Simulation summary

black arsenic by r2SCAN meta-GGA => density of states within about 0.4 eV of the Fermi level 0.080 states/eV per atom
Ni3Co3MoTa [Amm2, #38], neutral tantalum antisite on the cobalt site (site 1 of 2), 32-atom cell by r2SCAN meta-GGA => density of states within about 0.4 eV of the Fermi level 0.771 states/eV per atom
filled skutterudite Os4LaAs12, neutral arsenic-site vacancy, 34-atom cell by optB88-vdW => density of states within about 0.4 eV of the Fermi level 0.222 states/eV per atom
Mo2Ti10Zr3N15 [P1, #1], close pair by r2SCAN+SOC => density of states within about 0.4 eV of the Fermi level 0.378 states/eV per atom